monoclinic SnCSi3 (space group Cm, no. 8) | HSE06 (remark: doubtful: the cell and its end members may not have kept one structure) | enthalpy of mixing ΔH_mix from the Cm end members Sn2Si3 and C2Si3 -10.80 meV per atom